Relaxed structures from a DFT study of these cases:
- an O vacancy with added 2 H near the interface of HfO2/SiO2 on Si0.75Ge0.25(001) strained to Si
- an O vacancy near the interface of HfO2/SiO2 on Si0.75Ge0.25(001) strained to Si

They can include metastable forms and reference structures, such as a clean host or a free molecule. Learned potentials proposed many of the starting structures, and made any amorphous part.

A periodic cell (Ge22H6Hf33O129Si100), relaxed in r2SCAN:
290
Lattice="10.8885 0 0 0 10.8885 0 1.0626 -0.3853 38.1647" pbc="T T T"
O 2.843 2.789 0.08
O 8.312 8.158 0.125
Si 4.052 3.882 0.22
Si 9.481 9.29 0.197
Si 1.597 1.769 0.331
Si 2.004 7.079 0.293
Si 4.072 9.412 0.28
Si 7.209 7 0.402
Si 7.509 1.823 0.488
Si 9.148 3.596 0.485
Ge 2.833 0.081 1.545
Si 0.25 8.162 1.499
Si 8.524 0.075 1.636
Si 5.683 2.799 1.608
Si 3.079 5.531 1.638
Ge 5.593 8.206 1.629
Ge 8.31 5.415 1.736
Ge 0.072 2.781 1.766
Si 4.3 1.403 2.94
Ge 1.563 4.24 2.999
Si 9.814 6.818 2.964
Si 1.524 9.549 2.972
Ge 7.025 9.642 2.97
Si 6.92 4.119 3.136
Si 4.34 6.835 3.112
Si 9.771 1.322 3.177
Si 5.621 0.073 4.376
Si 8.351 2.744 4.432
Ge 2.94 2.767 4.36
Si 0.209 5.54 4.439
Si 2.917 8.23 4.373
Ge 8.409 8.192 4.35
Si 0.265 -0.013 4.472
Si 5.658 5.504 4.516
Si 1.595 1.402 5.807
Si 6.981 1.401 5.76
Si 4.265 4.139 5.789
Si 9.739 4.131 5.785
Si 1.571 6.888 5.762
Si 7.048 6.865 5.827
Si 4.291 9.582 5.772
Si 9.747 9.554 5.778
Ge 8.364 0.039 7.143
Si 2.973 0.08 7.172
Si 0.218 2.769 7.164
Ge 5.621 2.756 7.153
Ge 2.913 5.517 7.166
Si 8.416 5.511 7.178
Si 5.665 8.231 7.17
Ge 11.075 8.187 7.178
Si 9.744 1.41 8.531
Si 4.324 6.856 8.549
Si 4.298 1.412 8.594
Si 1.549 4.145 8.556
Ge 7.007 4.16 8.553
Si 9.728 6.842 8.608
Ge 1.575 9.609 8.552
Si 7.015 9.573 8.569
Si 11.042 0.047 9.923
Si 5.701 0.073 9.938
Si 2.953 2.836 9.913
Ge 8.376 2.745 9.959
Si 5.636 5.509 9.958
Si 11.101 5.492 9.957
Ge 2.97 8.213 9.958
Si 8.364 8.225 9.959
Si 1.553 1.446 11.15
Si 9.716 4.16 11.303
Si 1.568 6.85 11.334
Si 6.99 6.866 11.307
Si 4.382 9.602 11.285
Si 7.013 1.391 11.401
Si 4.312 4.156 11.375
Si 9.698 9.591 11.367
Ge 2.967 0.145 12.502
Ge 11.076 2.721 12.58
Ge 8.336 5.508 12.717
Si 2.974 5.577 12.722
Si 11.103 8.225 12.688
Si 8.345 0.036 12.816
Si 5.676 2.774 12.774
Ge 5.686 8.24 12.757
Ge 1.577 4.127 13.946
Si 1.644 9.655 13.875
Si 4.302 1.359 14.066
Si 9.763 1.397 14.092
Si 9.755 6.888 14.085
Si 6.985 4.137 14.199
Si 4.231 6.965 14.193
Ge 7.033 9.58 14.358
Si 2.697 2.544 15.25
Si 0.557 0.262 15.286
Si 10.904 5.255 15.281
Si 8.707 3.017 15.401
Si 5.845 5.823 15.448
Si 3.233 8.81 15.365
Si 5.043 10.454 15.418
Si 8.266 7.894 15.614
O 1.6 1.438 15.751
O 9.796 4.165 15.864
O 7.08 6.808 15.86
H 0.792 5.915 16.348
O 3.208 3.272 16.611
O 8.194 2.214 16.736
O 11.182 10.343 16.69
H 5.282 0.014 16.821
O 2.404 8.664 16.814
O 5.158 5.518 16.897
O 8.898 8.128 17.119
Si 1.27 9.478 17.672
O 6.045 3.246 17.798
Si 7.491 2.597 18.146
Si 2.702 3.435 18.136
O 1.25 4.146 18.2
Si 5.3 4.614 18.216
O 10.225 6.094 18.281
Si 9.779 7.653 18.395
O 11.149 8.507 18.476
O 3.828 4.368 18.837
O 2.062 10.374 18.756
O 2.729 2.007 18.852
H 8.36 3.537 18.863
O 7.182 1.306 19.052
Si 0.551 5.328 19.079
O 6.19 5.319 19.368
H 1.577 6.302 19.459
Si 2.095 0.801 19.698
O 8.931 7.816 19.795
O 0.567 1.238 20.047
O 6.655 9.934 20.179
Si 7.462 0.453 20.387
O 10.759 4.652 20.37
O 9.088 0.297 20.504
Si 6.42 5.083 20.951
O 2.929 0.544 21.051
Si 10.362 1.005 21.187
O 7.831 4.443 21.361
Si 9.155 7.979 21.394
Hf 5.961 8.708 21.52
O 5.253 4.113 21.559
O 6.368 6.587 21.592
O 7.041 1.125 21.789
O 3.209 5.705 21.829
O 10.329 8.934 21.754
Hf 9.75 4.423 21.974
O 4.09 8.176 22.019
O 10.024 2.383 22.051
O 9.311 6.539 22.188
O 2.843 3.093 22.335
Si 3.875 4.322 22.345
O 1.498 7.64 22.324
O 7.827 8.508 22.267
O 10.985 0.238 22.48
Si 2.966 7.135 22.533
O 5.331 10.238 22.746
Hf 3.151 0.982 22.959
O 11.301 4.783 23.307
Hf 0.659 9.198 23.293
Hf 7.584 6.563 23.456
O 2.552 9.907 23.456
Hf 6.559 0.789 23.688
O 4.901 1.923 23.747
O 1.574 1.759 23.883
O 3.836 4.559 24.003
O 6.459 4.956 23.972
Hf 10.418 1.496 24.101
O 8.39 1.925 24.147
O 8.865 4.812 24.098
O 5.855 7.563 24.128
O 3.318 7.167 24.206
Hf 1.84 3.775 24.33
Hf 4.407 9.15 24.292
O 11.437 7.785 24.83
Hf 10.422 5.981 24.898
O 8.704 7.384 24.927
O 10.624 10.56 24.887
O 6.205 10.089 25.049
Hf 5.03 5.885 25.129
O 3.707 0.291 25.211
Hf 7.497 3.554 25.151
O 10.989 3.031 25.408
O 1.37 5.432 25.634
O 6.574 1.618 25.702
Hf 4.539 2.159 25.881
O 2.709 2.963 26.053
O 5.582 3.969 26.08
Hf 2.141 7.272 26.169
O 3.704 8.727 26.196
O 6.675 6.245 26.471
O 3.752 5.979 26.658
O 8.593 9.724 26.666
O 9.775 5.955 26.768
Hf 8.285 7.543 26.928
Hf 10.51 10.381 26.945
Hf 6.811 10.602 26.909
O 1.443 0.737 27.005
O 7.985 3.718 27.047
O 1.269 9.082 27.025
Hf 3.006 10.434 27.063
O 9.912 1.414 27.186
Hf 0.926 2.677 27.311
O 4.679 0.848 27.508
O 6.486 8.778 27.714
Hf 6.495 4.876 28.032
O 1.936 6.866 28.229
O 9.961 7.907 28.172
O 7.255 1.093 28.345
O 10.376 3.878 28.354
Hf 8.862 2.459 28.527
O 2.229 3.752 28.473
O 4.894 3.627 28.599
Hf 3.369 5.433 28.646
O 8.006 6.137 28.693
Hf 9.939 5.819 28.908
O 5.214 6.349 29.001
O 2.756 9.687 29.023
O 10.604 10.298 29.028
Hf 0.82 8.476 29.132
Hf 5.587 1.841 29.358
O 0.912 1.831 29.501
Hf 5.757 8.288 29.544
O 7.287 3.437 29.55
O 5.399 10.45 29.815
O 3.718 1.473 30.051
O 11.054 6.903 30.269
O 9.265 1.849 30.423
Hf 2.344 2.934 30.356
O 2.896 5.076 30.534
O 7.374 8.175 30.524
Hf 10.886 0.457 30.739
Hf 3.596 10.328 30.674
O 9.525 4.637 30.887
O 4.391 8.435 31.04
O 0.905 9.329 31.04
O 5.838 2.478 31.389
Hf 7.915 3.215 31.544
O 1.935 0.827 31.757
O 1.041 3.658 31.805
Si 10.563 4.475 32.106
Si 7.7 8.377 32.094
O 3.487 3.348 32.228
O 7.064 4.901 32.225
Hf 11.153 7.839 32.297
O 9.869 0.068 32.433
O 2.382 7.181 32.412
O 9.161 7.814 32.36
O 7.452 9.924 32.47
Hf 2.501 5.154 32.614
Si 4.822 2.572 32.667
O 7.792 1.679 32.779
O 11.222 5.783 32.775
O 6.487 7.563 32.907
O 3.201 9.809 32.852
O 4.254 1.087 33.038
Si 8.396 0.221 33.078
Si 2.739 0.448 33.144
O 4.713 5.913 33.094
Hf 4.044 7.922 33.111
O 9.74 3.562 33.206
Si 6.364 5.91 33.241
O 5.433 3.296 33.996
O 11.191 8.701 34.083
O 1.919 0.759 34.465
O 2.426 5.172 34.578
O 8.249 0.045 34.703
O 7.177 5.816 34.654
Si 9.966 3.416 34.868
O 3.404 7.585 34.968
O 11.495 2.865 35.202
O 8.774 2.49 35.408
O 9.629 4.897 35.408
O 9.251 7.455 35.391
O 3.478 2.529 35.475
Si 5.104 2.784 35.527
Si 10.749 8.123 35.517
Si 1.946 1.947 35.581
Si 8.481 6.045 35.61
Si 2.428 6.426 35.597
Si 7.793 1.223 35.712
O 6.181 1.549 35.667
O 11.809 6.957 35.879
O 5.441 3.787 36.772
O 10.813 9.205 36.76
O 1.853 1.268 37.049
O 2.844 5.866 37.07
O 7.872 5.978 37.115
O 8.121 0.768 37.218
H 5.786 9.602 37.238
H 10.711 3.648 37.333
O 4.021 7.929 37.965

A periodic cell (Ge22H6Hf33O129Si100), relaxed in r2SCAN:
290
Lattice="10.8885 0 0 0 10.8885 0 1.0626 -0.3853 38.1647" pbc="T T T"
O 2.829 2.79 0.083
O 8.296 8.161 0.127
Si 4.041 3.881 0.223
Si 9.468 9.29 0.197
Si 1.585 1.769 0.33
Si 1.991 7.077 0.293
Si 4.057 9.412 0.281
Si 7.197 7 0.401
Si 7.496 1.823 0.488
Si 9.134 3.596 0.486
Ge 2.817 0.08 1.546
Si 0.234 8.159 1.499
Si 8.509 0.074 1.637
Si 5.669 2.795 1.608
Si 3.064 5.529 1.639
Ge 5.577 8.202 1.628
Ge 8.294 5.413 1.737
Ge 0.057 2.778 1.766
Si 4.282 1.402 2.941
Ge 1.546 4.239 2.998
Si 9.796 6.818 2.965
Si 1.505 9.547 2.972
Ge 7.007 9.64 2.968
Si 6.903 4.117 3.136
Si 4.323 6.833 3.113
Si 9.753 1.321 3.179
Ge 8.389 8.19 4.35
Si 5.6 0.07 4.375
Si 8.331 2.743 4.433
Ge 2.92 2.765 4.36
Si 0.19 5.538 4.437
Si 2.897 8.228 4.372
Si 0.245 -0.017 4.473
Si 5.639 5.5 4.517
Si 1.574 1.399 5.807
Si 6.956 1.4 5.759
Si 4.244 4.135 5.79
Si 9.72 4.131 5.783
Si 1.55 6.887 5.762
Si 7.027 6.863 5.826
Si 4.267 9.579 5.771
Si 9.724 9.552 5.78
Ge 8.337 0.037 7.141
Si 2.95 0.075 7.172
Ge 5.593 2.749 7.157
Si 11.084 2.768 7.161
Ge 2.891 5.514 7.164
Si 8.396 5.51 7.178
Si 5.64 8.228 7.166
Ge 11.052 8.183 7.179
Si 9.715 1.412 8.526
Ge 6.985 4.157 8.547
Si 4.3 6.854 8.548
Si 4.27 1.402 8.601
Si 1.529 4.141 8.553
Si 9.704 6.84 8.614
Ge 1.547 9.608 8.553
Si 6.984 9.573 8.565
Si 11.008 0.05 9.917
Si 5.673 0.062 9.949
Si 2.922 2.825 9.916
Si 5.616 5.504 9.95
Ge 8.346 2.741 9.959
Si 11.082 5.484 9.956
Ge 2.946 8.212 9.957
Si 8.332 8.231 9.954
Si 1.508 1.445 11.156
Si 9.692 4.152 11.299
Si 1.547 6.846 11.329
Si 6.961 6.869 11.299
Si 4.349 9.594 11.302
Si 6.988 1.385 11.409
Si 4.3 4.14 11.361
Si 9.654 9.609 11.362
Ge 2.922 0.144 12.504
Ge 11.02 2.705 12.6
Ge 8.324 5.519 12.695
Si 2.965 5.557 12.696
Si 11.059 8.234 12.653
Si 8.31 0.045 12.847
Si 5.654 2.764 12.781
Ge 5.652 8.218 12.772
Ge 1.56 4.12 13.908
Si 1.582 9.645 13.859
Si 4.255 1.36 14.074
Si 9.725 6.917 14.063
Si 9.715 1.401 14.162
Si 6.993 4.144 14.173
Si 4.212 6.905 14.2
Ge 6.989 9.573 14.379
Si 10.944 5.325 15.228
Si 0.527 0.24 15.316
Si 2.646 2.55 15.254
Si 3.166 8.743 15.301
Si 8.715 3.107 15.445
Si 4.92 10.377 15.357
Si 5.858 5.784 15.457
Si 8.246 7.897 15.627
O 1.569 1.425 15.761
O 9.853 4.229 15.824
O 7.058 6.813 15.87
H 0.825 5.976 16.309
O 3.116 3.334 16.594
O 11.175 10.304 16.718
O 2.42 8.654 16.795
H 4.938 10.708 16.804
O 8.231 2.54 16.896
O 5.252 5.368 16.904
H 6.674 0.628 17.126
O 8.902 8.134 17.121
Si 7.004 1.904 17.738
O 5.764 2.939 17.701
Si 1.275 9.42 17.675
Si 2.647 3.46 18.138
O 1.226 4.205 18.21
Si 5.299 4.409 18.191
O 10.078 5.995 18.179
Si 9.791 7.572 18.368
O 11.204 8.356 18.426
H 9.71 3.525 18.506
O 2.684 1.992 18.788
O 3.814 4.345 18.838
Si 10.652 4.597 18.797
O 2.025 10.33 18.785
O 7.368 1.663 19.288
O 6.31 5.002 19.307
Si 2.095 0.794 19.68
O 8.986 7.779 19.787
O 0.577 1.262 20.044
O 6.668 10.085 20.163
O 10.786 4.784 20.392
Si 7.52 0.568 20.462
O 9.124 0.286 20.571
Si 6.463 5.02 20.918
O 2.954 0.573 21.027
Si 10.404 1.019 21.211
O 7.88 4.455 21.419
Si 9.201 7.973 21.382
Hf 5.998 8.746 21.443
O 6.388 6.571 21.461
O 5.281 4.098 21.573
O 3.252 5.718 21.813
O 10.344 8.956 21.766
O 7.105 1.181 21.881
Hf 9.803 4.445 22.003
O 4.145 8.189 22.005
O 10.071 2.401 22.07
O 9.361 6.557 22.213
O 7.836 8.493 22.205
O 2.857 3.107 22.332
Si 3.897 4.33 22.34
O 1.547 7.672 22.29
O 11.059 0.258 22.488
Si 3.01 7.149 22.509
O 5.412 10.222 22.737
Hf 3.164 1.007 22.949
O 11.343 4.81 23.322
Hf 0.703 9.207 23.281
Hf 7.59 6.55 23.407
O 2.6 9.922 23.436
Hf 6.583 0.785 23.736
O 4.918 1.917 23.756
O 1.61 1.78 23.905
O 3.855 4.568 24
O 6.483 4.954 23.966
Hf 10.452 1.504 24.121
O 8.894 4.809 24.102
O 5.883 7.545 24.103
O 8.428 1.92 24.192
O 3.344 7.176 24.186
Hf 4.444 9.143 24.267
Hf 1.87 3.793 24.351
O 11.462 7.795 24.812
Hf 10.432 6.001 24.894
O 8.694 7.371 24.906
O 10.654 10.562 24.889
Hf 5.056 5.887 25.126
O 6.209 10.075 25.075
O 3.719 0.306 25.216
Hf 7.525 3.56 25.154
O 11.012 3.04 25.418
O 1.38 5.446 25.648
O 6.59 1.617 25.723
Hf 4.553 2.161 25.893
O 2.732 2.979 26.072
O 5.605 3.973 26.074
Hf 2.163 7.28 26.163
O 3.723 8.732 26.175
O 6.682 6.25 26.475
O 3.77 5.985 26.652
O 8.604 9.727 26.662
O 9.782 5.966 26.762
Hf 8.293 7.544 26.915
Hf 10.522 10.382 26.946
Hf 6.82 10.599 26.932
O 1.458 0.74 27.006
O 1.285 9.084 27.019
O 8.002 3.723 27.052
Hf 3.022 10.434 27.051
O 9.926 1.416 27.19
Hf 0.941 2.679 27.321
O 4.696 0.843 27.516
O 6.503 8.772 27.724
Hf 6.507 4.876 28.031
O 1.956 6.875 28.227
O 9.976 7.914 28.164
O 7.272 1.092 28.36
O 10.389 3.885 28.356
Hf 8.877 2.464 28.53
O 2.24 3.759 28.481
O 4.908 3.62 28.587
Hf 3.379 5.438 28.642
O 8.017 6.143 28.689
Hf 9.948 5.828 28.904
O 5.225 6.345 29.004
O 2.771 9.686 29.018
O 10.619 10.302 29.028
Hf 0.834 8.48 29.13
Hf 5.599 1.844 29.362
O 0.925 1.835 29.501
Hf 5.767 8.282 29.549
O 7.298 3.439 29.552
O 5.411 10.446 29.817
O 3.73 1.475 30.055
O 11.064 6.91 30.266
O 9.28 1.857 30.427
Hf 2.356 2.938 30.36
O 2.914 5.08 30.534
O 7.383 8.168 30.529
Hf 10.898 0.461 30.739
Hf 3.605 10.328 30.67
O 9.531 4.645 30.886
O 4.399 8.434 31.043
O 0.919 9.334 31.039
O 5.845 2.486 31.392
Hf 7.924 3.221 31.544
O 1.944 0.833 31.756
O 1.048 3.666 31.801
Si 10.57 4.482 32.104
Si 7.708 8.378 32.098
O 3.492 3.351 32.232
O 7.069 4.906 32.224
Hf 11.161 7.845 32.296
O 9.877 0.069 32.432
O 2.387 7.188 32.413
O 9.169 7.816 32.364
O 7.46 9.926 32.468
Hf 2.508 5.16 32.611
Si 4.829 2.578 32.67
O 7.801 1.682 32.776
O 11.229 5.79 32.774
O 6.493 7.567 32.912
O 3.211 9.815 32.851
O 4.263 1.094 33.044
Si 8.403 0.224 33.075
Si 2.748 0.453 33.143
O 4.717 5.918 33.093
Hf 4.05 7.927 33.113
O 9.746 3.568 33.204
Si 6.367 5.912 33.241
O 5.436 3.304 33.999
O 11.193 8.705 34.084
O 1.923 0.762 34.461
O 2.429 5.174 34.575
O 8.253 0.048 34.7
O 7.178 5.815 34.655
Si 9.968 3.419 34.865
O 3.408 7.586 34.97
O 11.496 2.869 35.2
O 8.775 2.493 35.405
O 9.631 4.899 35.409
O 9.251 7.456 35.391
O 3.478 2.531 35.477
Si 5.105 2.787 35.528
Si 10.749 8.125 35.516
Si 1.946 1.949 35.578
Si 8.482 6.045 35.609
Si 2.429 6.427 35.596
Si 7.794 1.226 35.708
O 6.182 1.553 35.664
O 11.81 6.96 35.878
O 5.436 3.786 36.777
O 10.807 9.204 36.762
O 1.846 1.269 37.046
O 2.839 5.863 37.069
O 7.869 5.977 37.113
O 8.117 0.77 37.215
H 5.771 9.603 37.241
H 10.697 3.646 37.333
O 4.004 7.93 37.968

A periodic cell (Ge22H6Hf33O129Si100), relaxed in r2SCAN:
290
Lattice="10.8885 0 0 0 10.8885 0 1.0626 -0.3853 38.1647" pbc="T T T"
O 2.829 2.789 0.083
O 8.296 8.161 0.127
Si 4.041 3.881 0.223
Si 9.469 9.29 0.197
Si 1.585 1.768 0.33
Si 1.991 7.077 0.293
Si 4.057 9.412 0.281
Si 7.197 7 0.401
Si 7.496 1.823 0.488
Si 9.134 3.595 0.486
Ge 2.817 0.08 1.546
Si 0.234 8.159 1.499
Si 8.509 0.074 1.637
Si 5.669 2.795 1.608
Si 3.064 5.529 1.639
Ge 5.577 8.202 1.628
Ge 8.294 5.413 1.737
Ge 0.057 2.778 1.766
Si 4.282 1.402 2.941
Ge 1.546 4.239 2.998
Si 9.796 6.818 2.965
Si 1.505 9.547 2.972
Ge 7.007 9.64 2.968
Si 6.903 4.117 3.136
Si 4.323 6.833 3.113
Si 9.753 1.321 3.179
Ge 8.389 8.189 4.35
Si 5.6 0.069 4.375
Si 8.331 2.743 4.433
Ge 2.92 2.765 4.36
Si 0.19 5.538 4.437
Si 2.897 8.228 4.372
Si 0.245 -0.017 4.473
Si 5.639 5.5 4.517
Si 1.574 1.399 5.807
Si 6.956 1.399 5.759
Si 4.245 4.135 5.79
Si 9.72 4.131 5.783
Si 1.55 6.886 5.762
Si 7.027 6.863 5.826
Si 4.267 9.579 5.771
Si 9.724 9.552 5.78
Ge 8.337 0.037 7.141
Si 2.95 0.075 7.172
Ge 5.593 2.749 7.157
Si 11.084 2.768 7.161
Ge 2.892 5.514 7.164
Si 8.396 5.51 7.178
Si 5.64 8.227 7.166
Ge 11.052 8.183 7.179
Si 9.715 1.412 8.526
Ge 6.985 4.157 8.547
Si 4.3 6.854 8.548
Si 4.27 1.401 8.601
Si 1.529 4.141 8.553
Si 9.704 6.84 8.614
Ge 1.547 9.608 8.553
Si 6.984 9.573 8.565
Si 11.008 0.05 9.917
Si 5.673 0.062 9.949
Si 2.922 2.825 9.916
Si 5.616 5.504 9.95
Ge 8.346 2.741 9.959
Si 11.082 5.483 9.956
Ge 2.946 8.212 9.957
Si 8.332 8.23 9.954
Si 1.508 1.445 11.156
Si 9.692 4.152 11.299
Si 1.547 6.846 11.329
Si 6.961 6.869 11.299
Si 4.349 9.594 11.302
Si 6.988 1.384 11.409
Si 4.3 4.14 11.361
Si 9.654 9.609 11.362
Ge 2.922 0.144 12.504
Ge 11.02 2.704 12.6
Ge 8.325 5.519 12.695
Si 2.965 5.557 12.696
Si 11.059 8.234 12.653
Si 8.31 0.045 12.847
Si 5.654 2.764 12.781
Ge 5.652 8.217 12.772
Ge 1.56 4.12 13.908
Si 1.582 9.645 13.859
Si 4.255 1.36 14.074
Si 9.726 6.917 14.063
Si 9.715 1.401 14.162
Si 6.993 4.144 14.173
Si 4.212 6.904 14.2
Ge 6.989 9.573 14.379
Si 10.944 5.325 15.228
Si 0.527 0.24 15.316
Si 2.646 2.55 15.254
Si 3.166 8.743 15.301
Si 8.715 3.107 15.445
Si 4.92 10.377 15.357
Si 5.858 5.784 15.456
Si 8.246 7.897 15.627
O 1.569 1.425 15.761
O 9.853 4.229 15.824
O 7.058 6.813 15.871
H 0.825 5.976 16.309
O 3.116 3.334 16.594
O 11.175 10.304 16.718
O 2.42 8.653 16.795
H 4.938 10.708 16.804
O 8.231 2.54 16.896
O 5.252 5.368 16.904
H 6.674 0.628 17.125
O 8.902 8.134 17.121
Si 7.004 1.904 17.738
O 5.764 2.939 17.701
Si 1.275 9.42 17.675
Si 2.647 3.46 18.138
O 1.226 4.204 18.21
Si 5.299 4.409 18.191
O 10.079 5.995 18.179
Si 9.791 7.572 18.368
O 11.204 8.356 18.426
H 9.71 3.525 18.507
O 2.685 1.992 18.788
O 3.814 4.345 18.838
Si 10.652 4.597 18.797
O 2.026 10.33 18.785
O 7.368 1.663 19.288
O 6.311 5.002 19.307
Si 2.095 0.794 19.68
O 8.986 7.779 19.787
O 0.577 1.262 20.044
O 6.668 10.085 20.163
O 10.786 4.784 20.392
Si 7.52 0.568 20.462
O 9.124 0.286 20.571
Si 6.463 5.02 20.918
O 2.953 0.572 21.027
Si 10.404 1.019 21.211
O 7.88 4.455 21.419
Si 9.2 7.973 21.382
Hf 5.998 8.746 21.443
O 6.388 6.571 21.461
O 5.281 4.098 21.573
O 3.252 5.718 21.813
O 10.344 8.956 21.766
O 7.105 1.181 21.88
Hf 9.803 4.445 22.003
O 4.145 8.189 22.005
O 10.071 2.401 22.07
O 9.361 6.557 22.213
O 7.836 8.493 22.205
O 2.857 3.107 22.332
Si 3.897 4.33 22.34
O 1.547 7.672 22.29
O 11.059 0.258 22.488
Si 3.01 7.149 22.509
O 5.412 10.222 22.737
Hf 3.164 1.007 22.949
O 11.343 4.81 23.322
Hf 0.703 9.207 23.281
Hf 7.59 6.55 23.407
O 2.6 9.922 23.436
Hf 6.583 0.785 23.736
O 4.918 1.917 23.756
O 1.61 1.78 23.905
O 3.855 4.568 24
O 6.483 4.954 23.966
Hf 10.452 1.504 24.121
O 8.894 4.809 24.102
O 5.883 7.545 24.102
O 8.428 1.92 24.192
O 3.344 7.176 24.186
Hf 4.444 9.143 24.267
Hf 1.87 3.793 24.351
O 11.461 7.795 24.812
Hf 10.432 6.001 24.894
O 8.694 7.371 24.906
O 10.654 10.562 24.889
Hf 5.056 5.887 25.126
O 6.209 10.075 25.075
O 3.719 0.306 25.216
Hf 7.525 3.56 25.154
O 11.012 3.04 25.418
O 1.38 5.446 25.647
O 6.59 1.617 25.723
Hf 4.553 2.161 25.893
O 2.732 2.979 26.072
O 5.605 3.973 26.074
Hf 2.163 7.28 26.163
O 3.723 8.732 26.175
O 6.682 6.25 26.475
O 3.77 5.985 26.652
O 8.604 9.727 26.662
O 9.781 5.966 26.762
Hf 8.293 7.544 26.915
Hf 10.522 10.382 26.946
Hf 6.82 10.599 26.932
O 1.458 0.74 27.006
O 1.285 9.084 27.019
O 8.002 3.723 27.052
Hf 3.022 10.434 27.051
O 9.926 1.416 27.19
Hf 0.941 2.679 27.321
O 4.696 0.842 27.515
O 6.503 8.772 27.724
Hf 6.507 4.876 28.03
O 1.956 6.875 28.227
O 9.976 7.914 28.164
O 7.272 1.092 28.36
O 10.389 3.885 28.356
Hf 8.877 2.464 28.53
O 2.24 3.759 28.481
O 4.907 3.62 28.587
Hf 3.379 5.438 28.642
O 8.017 6.143 28.689
Hf 9.948 5.828 28.904
O 5.225 6.345 29.003
O 2.771 9.686 29.018
O 10.619 10.302 29.028
Hf 0.834 8.48 29.13
Hf 5.599 1.843 29.362
O 0.925 1.835 29.501
Hf 5.767 8.282 29.549
O 7.298 3.439 29.552
O 5.411 10.446 29.817
O 3.73 1.475 30.055
O 11.064 6.91 30.266
O 9.28 1.857 30.427
Hf 2.356 2.938 30.36
O 2.914 5.08 30.534
O 7.383 8.168 30.529
Hf 10.898 0.461 30.739
Hf 3.605 10.328 30.67
O 9.531 4.645 30.886
O 4.399 8.434 31.043
O 0.919 9.334 31.039
O 5.845 2.486 31.392
Hf 7.924 3.221 31.544
O 1.944 0.833 31.756
O 1.048 3.666 31.801
Si 10.57 4.482 32.104
Si 7.708 8.378 32.097
O 3.492 3.351 32.232
O 7.069 4.906 32.224
Hf 11.161 7.845 32.296
O 9.877 0.069 32.432
O 2.387 7.188 32.413
O 9.168 7.816 32.364
O 7.459 9.926 32.468
Hf 2.508 5.16 32.611
Si 4.829 2.578 32.67
O 7.801 1.682 32.776
O 11.229 5.79 32.773
O 6.493 7.567 32.912
O 3.211 9.814 32.851
O 4.262 1.094 33.044
Si 8.403 0.224 33.075
Si 2.748 0.453 33.143
O 4.717 5.918 33.093
Hf 4.05 7.927 33.113
O 9.746 3.568 33.203
Si 6.367 5.912 33.241
O 5.436 3.304 33.999
O 11.193 8.705 34.084
O 1.923 0.762 34.461
O 2.429 5.174 34.575
O 8.253 0.048 34.7
O 7.178 5.815 34.655
Si 9.968 3.419 34.865
O 3.408 7.586 34.97
O 11.496 2.868 35.2
O 8.775 2.493 35.405
O 9.631 4.899 35.409
O 9.251 7.456 35.391
O 3.478 2.531 35.477
Si 5.105 2.787 35.528
Si 10.749 8.125 35.516
Si 1.946 1.949 35.578
Si 8.482 6.045 35.609
Si 2.429 6.427 35.596
Si 7.794 1.226 35.708
O 6.182 1.553 35.664
O 11.81 6.96 35.878
O 5.436 3.786 36.777
O 10.807 9.204 36.762
O 1.846 1.269 37.046
O 2.838 5.863 37.069
O 7.869 5.977 37.113
O 8.117 0.77 37.215
H 5.771 9.603 37.241
H 10.697 3.646 37.333
O 4.004 7.93 37.968
